one manganese atom on an unsupported 1T-SnS₂ monolayer with two sulfur vacancies, one on each side, at the closest possible distance, at its energetically most favourable site by r²SCAN+rVV10 (remark: a lower state that displaces an atom of the sheet isn't counted) → distance from the sheet's mid-plane 0.42 Å, Bader charge of Mn 1.16 e, Hirshfeld moment of Mn 4.37 μB, net spin moment 5 μB, shortest Mn-S distance 2.36 Å
gas-phase dissociative ionization e⁻ + MgH(OiPr) → MgH⁺ + OiPr + 2 e⁻ by B2GP-PLYP-D3(BJ)//ωB97X-D3(BJ) (remark: not checked against measurements) → thermochemical threshold energy at 0 K 11.22 eV
amorphous In-Zn-O with In:Zn = 2:1, Zn atom (bonded to 4 O; 3.42 Å from the defect) at an O vacancy (charge 0; the missing O was bonded to 3 In; nearest metals In at 1.4 Å, In at 2.1 Å, In at 2.4 Å, In at 3.3 Å and In at 3.3 Å) by LAK on r²SCAN geometries (remark: such values missed their lab check; a learned potential made the glass) → quadrupole coupling C_Q of ⁶⁷Zn 26.0 MHz
polar orthorhombic (Pca21) ZrO2 with Y on 12.5% of the cation sites and Nb on 12.5% of the cation sites, stress-free, one quasi-random Zr24Y4Nb4O64 cell, single domain, axis 1 the long one and 3 along the polarization as counted from fluorite by r2SCAN meta-GGA (remark: not checked against measurements) → elastic constant C44 78 GPa, elastic constant C55 68 GPa, elastic constant C66 107 GPa
t-phase (P42/nmc) Hf₀.₅Zr₀.₅O₂ with Sn dopants on 6.25% of cation sites and non-charge-compensating vacancies on 1.56% of O sites, zero stress, one Hf₁₅Zr₁₅Sn₂O₆₃ special quasirandom structure (SQS) by DFT (PBEsol) (remark: the same calculation in r2SCAN+rVV10 missed its lab check) → energy relative to the polar Pca21 phase 35.9 meV per formula unit
lanthanum and gallium co-doped monoclinic Hf₀.₅Zr₀.₅O₂ (P21/c) on 3.12% and 3.12% of cation sites respectively, with 1.56% of O sites vacant for charge compensation, zero stress, one Hf₁₅Zr₁₅LaGaO₆₃ special quasirandom structure (SQS) by r2SCAN meta-GGA (remark: not checked against measurements) → energy relative to the polar Pca21 phase -36.6 meV per formula unit
NO adsorbed on Al-terminated γ-TiAl(110) by r²SCAN+rVV10//rev-vdW-DF2 (remark: the same calculation in rev-vdW-DF2 missed its lab check; the slab's lower magnetic state isn't used) → adsorption energy (negative if bound) -3.88 eV, formation energy (against NH3(g), H2O(g) and H2(g)) 0.58 eV
Ru(EtCp)2 adsorbed on chlorinated monoclinic HfO2(-111), with 2.3 terminal Cl and 6.9 bridging Cl per nm², non-dissociative adsorption, θ = 0.76 nm⁻² by r²SCAN+rVV10 → deformation energy of the surface 0.01 eV, deformation energy of the adsorbate 0.01 eV, interaction energy of the deformed adsorbate and surface -0.68 eV, nonlocal dispersion term of the adsorption energy -0.55 eV
Ti(CH3CH(CH3)O)2 adsorbed on Si/Ti-terminated Ti5Si3(0001) by rev-vdW-DF2 (remark: this method missed its lab check; the program warned about an electronic state) → formation energy (against Ti(s), CH4(g), H2O(g) and H2(g)) -0.42 eV
an isolated pair of neutral Rh and La atoms, lowest electronic state found, spin-unrestricted by scalar-relativistic ωB97M-V (remark: unlike r2SCAN's) → net number of unpaired spins (0.7 Å apart) 4
gaseous HSCH2CH2SH⁺, doublet, cation of: 1,2-ethanedithiol by ωB97X-D3(BJ) → C-S bond length 1.817 Å, S-H bond length 1.345 Å, C-H bond length 1.091 Å, C-C distance 1.523 Å
AlN(101̄0) surface with every top-layer Al capped by one NH₂ and every top-layer N capped by one H, reaction N-AlMe2* + H → N-AlMe* + CH4 (ligand's removal by a hydrogen atom; following N-H* + AlMe3 → N-AlMe2* + CH4; the grafted Al is bonded to one N and one NH2 of the surface), 0.93 nm² supercell by rev-vdW-DF2//r²SCAN+rVV10 (remark: not checked against measurements) → adsorption energy before reaction (negative if bound) -0.33 eV, reaction energy (from the separated reactants to the separated products) -1.42 eV, reaction energy (from the separated reactants to the adsorbed products, before desorption) -1.55 eV, desorption energy of the gaseous product 0.13 eV
adsorbate-free Si(100)-p(2×2), buckled dimers, etch step CH3Cl(g) → CH3 (on 1 Si) + Cl (on 1 Si) (CH3Cl breaking its C-Cl bond), 1.18 nm² supercell by rev-vdW-DF2//r²SCAN+rVV10 (remark: not checked against measurements) → activation barrier (from the adsorbed state) 0.13 eV, transition-state energy (relative to the separated reactants) -0.46 eV, reverse barrier 2.56 eV
gas-phase electron-impact dissociative ionization e + WBr₅ → WBr₄⁺ + Br + 2e by r²SCAN-D4//ωB97X-D3(BJ) (remark: not checked against measurements) → thermochemical threshold energy at 0 K 9.86 eV
Al (Fm3̄m, No. 225) by r²SCAN+rVV10 → change in relaxed volume from rev-vdW-DF2's -4.0 %
ZrO₂ with the monoclinic P21/c structure and 6.25% cationic substitution by Ce, in-plane cell vectors of the polar phase's (001) plane scaled by -2% biaxial strain, own orientation of lowest energy, one special quasi-random Zr₃₀Ce₂O₆₄ cell by DFT-LDA (remark: not checked against measurements) → shortest edge of the pseudocubic cell 4.942 Å, middle edge of the pseudocubic cell 5.124 Å, longest edge of the pseudocubic cell 5.345 Å
pristine NiAl(110), F atom (bonded to Ta, and to Al of the surface; one of 2 alike) of intact adsorbed TaF5, adsorbed at an areal density of 1.08/nm² by PBEsol ΔSCF on r²SCAN+rVV10 geometries (remark: not checked against measurements) → core-level F 1s binding-energy shift (relative to F bonded to Ta in gaseous TaF5, 1.88 Å from its heavy neighbour, after adding the adsorbate-free surface's work function) -2.66 eV
cubic In₂O₃, In-site Mn (MnIn), charge 0, spin 2, on the In site with 6 O at a mean 2.19 Å, about C2 symmetry, nucleus: In with 6 O at 2.14 to 2.25 Å, 3.39 Å from the atom with the most spin, mean of 2 alike by HSE06 hybrid DFT (remark: the isotropic part lacks core polarization) → isotropic ¹¹⁵In hyperfine coupling a 7.49 MHz, axial ¹¹⁵In hyperfine coupling b (A∥ = a + 2b) 0.50 MHz
amorphous indium gallium zinc oxide with an atomic ratio of In:Ga:Zn = 2:1:1, In atom (neighbours O at 2.08, 2.09, 2.12, 2.17 and 2.22 Å; nearest metal Zn at 3.02 Å; 2.47 Å from the defect) at an O vacancy (charge +2; the missing O was bonded to 2 In and 2 Ga; nearest metals In at 2.2 Å, In at 2.5 Å, Ga at 2.5 Å, Ga at 2.6 Å and In at 3.0 Å) by HSE06 ΔSCF on r²SCAN geometries (remark: not checked against measurements; a learned potential made the glass; includes a lasting rearrangement of the glass; without the cell's charged background, about 0.2 eV higher per unit of positive charge) → core-level In 3d binding-energy shift (relative to its element's mean in the defect-free film) 0.13 eV
the aqueous equilibrium [CaCl(H2O)6]⁺ ⇌ [CaCl(OH)(H2O)5] + H⁺ by ωB97M-V/SMD//B3LYP-D4 with no outer waters and a literature proton hydration energy (remark: this method missed its lab check; the method's mean absolute error on like measurements is 4.1 log units) → pKa at 25 °C 14.6, standard Gibbs energy of reaction at 25 °C 83.1 kJ/mol
one Au atom on free-standing monolayer 1H-MoSe2 with two neighbouring empty Se columns by r²SCAN+rVV10 (remark: not checked against measurements) → barrier to pass through the sheet from where it lands 2.33 eV
amorphous In-Ga-O with In:Ga = 3:1, O atom (bonded to 3 In and 1 Ga; 2.84 Å from the defect) at an O vacancy (charge 0; the missing O was bonded to 1 In and 2 Ga; nearest metals Ga at 1.6 Å, Ga at 1.9 Å, In at 2.0 Å, Ga at 3.2 Å and In at 3.2 Å) by r2SCAN meta-GGA (remark: not checked against measurements; a learned potential made the glass; with the core hole its sign may differ) → initial-state O 1s binding-energy shift (relative to its element's mean in the defect-free film) 0.20 eV, initial-state O 1s binding-energy shift (relative to the same atom without the defect) -0.22 eV
(1̄11) surface of β-ZrF₄, reaction Zr* + F* + CH4(g) → Zr(CH3)* + HF(g) at a top Zr atom (originally bonded to 6 F), 1.80 nm² supercell by HSE06-D3(BJ)//r²SCAN+rVV10 (remark: not checked against measurements) → reaction energy of the ligand's uptake 2.38 eV
free pair of neutral beryllium and magnesium atoms, lowest state found, head-on (180° c.m. scattering), c.m. energies by scalar-relativistic Hartree-Fock (remark: not checked against measurements) → distance of closest approach (at 1000 eV) 0.2195 Å, distance of closest approach (at 3000 eV) 0.1171 Å
reduced-density amorphous InGaZnO₄ (ρ = 4.75 g cm⁻³), O atom (bonded to 2 Ga and 1 Zn; 2.92 Å from the defect) at interstitial H (charge -1; as a hydroxyl; nearest metals Ga at 2.4 Å, Zn at 2.6 Å, In at 2.6 Å, Ga at 3.0 Å and Ga at 3.1 Å) by r2SCAN meta-GGA (remark: such values missed their lab check; a learned potential made the glass; metals trap two of the electrons, and in HSE06 such forms are almost never as stable as charge +1; includes a lasting rearrangement of the glass) → quadrupole coupling C_Q of ¹⁷O 3.94 MHz, field-gradient asymmetry η 0.63
gaseous Rh(C5Me5)(CO)⁻, doublet, anion of: carbonyl(pentamethylcyclopentadienyl)rhodium by ωB97X-D3(BJ) → zero-point energy 6.229 eV
Ir(111) surface with a 1/4 ML (2×2) oxygen overlayer in fcc hollow sites, reacted SF4 (split into F2OS (with O from the slab, on Ir) and 2 × F (on Ir)), adsorbed at an areal density of 0.98/nm² by r²SCAN on r²SCAN+rVV10 geometries (remark: other products may be lower) → work function with the adsorbate 6.33 eV
OH-terminated amorphous SiO₂ (4.1 OH nm⁻²), Mo(CO)6 adsorbed on a full inhibitor layer of 2,2,6,6-tetramethyl-3,5-heptanedione (enol) (bound by Hthd + OH* → C11H19O2* + H2O; 1.4 per nm²), less one molecule per cell,, surface cell area 1.45 nm² by transition-state theory on HSE06-D3(BJ)//r²SCAN+rVV10 (remark: not checked against measurements; one patch of a glass that a learned potential made; the slab has a lower form; with estimated vibrations) → Arrhenius activation energy of molecular desorption (250 °C) 0.80 eV, log10 of the rate constant of molecular desorption in s⁻¹ (150 °C) 6.8, log10 of the rate constant of molecular desorption in s⁻¹ (250 °C) 8.7, log10 of the rate constant of molecular desorption in s⁻¹ (350 °C) 9.9
AlMe2Cl adsorbed on a free monolayer of MoS2, non-dissociative adsorption, θ = 0.72 nm⁻² by ωB97M-V//r²SCAN+rVV10 (remark: not checked against measurements) → adsorption energy (against half a free [AlMe2Cl]2 molecule) 0.05 eV
substitutional Sb at the Ta site 1.2 Å below the Si-terminated TaSi₂(101̄2) surface, Sb moves off-site on relaxation by RPBE on rescaled rev-vdW-DF2 geometries (remark: the same calculation in rev-vdW-DF2 missed its lab check on pure metals; reference state: metastable, as a structure with a displaced host atom lies lower) → segregation energy (from the like site 4.2 Å deep, negative if this site is favored) -3.34 eV
amorphous Ga2O3, Ga atom (bonded to 5 O; 3.81 Å from the defect) at an O vacancy holding one H (charge -1; as H on metal; the missing O was bonded to 3 Ga; nearest metals Ga at 1.7 Å, Ga at 1.9 Å, Ga at 2.3 Å, Ga at 3.4 Å and Ga at 3.6 Å) by r2SCAN meta-GGA (remark: such values missed their lab check; a learned potential made the glass; metals trap two of the electrons, and in HSE06 such forms are almost never as stable as charge +1) → quadrupole coupling C_Q of ⁷¹Ga 12.4 MHz, field-gradient asymmetry η 0.74
surface reaction Al(CH₃CH(CH₂)CH₃)2(ads) + TaCl₅(ads) → Al(CH₃CH(CH₂)CH₃)2Cl(ads) + TaCl₄(ads) on Al-terminated Al₃Ta(110) by rev-vdW-DF2 (remark: this method puts whole depositions too far uphill; a pose with a barely broken bond is lower; the program warned about an electronic state) → reaction energy (each species adsorbed separately) -1.33 eV